Computed values

Task: estimate the optB88-vdW result for the neutral Sc self-interstitial (Sc(i)) in monoclinic Sc6Sb2As3Te (No. 12) (36-atom cell).
Answer: density of states N(E) averaged over approximately E_F ± 0.4 eV 0.442 states/eV per atom

Q: What does DFT (PBEsol) give for a neutral Zn monovacancy (VZn) (5-fold site) in tetragonal Al4Zn3MgBa2 (No. 115) (30-atom cell)?
A: The density of states N(E) averaged over approximately E_F ± 0.4 eV is 0.543 states/eV per atom.

Task: estimate the HSE06 hybrid DFT result for a neutral Cu monovacancy (VCu) (site 4 of 5) in monoclinic Sn8Cu7Au (No. 10) (32-atom cell).
Answer: density of states N(E) averaged over approximately E_F ± 0.4 eV 0.288 states/eV per atom

Q: What does DFT (PBEsol) give for a neutral Sb vacancy in Au3InSbBi (P21/m) (24-atom cell)?
A: The density of states N(E) averaged over approximately E_F ± 0.4 eV is 0.431 states/eV per atom.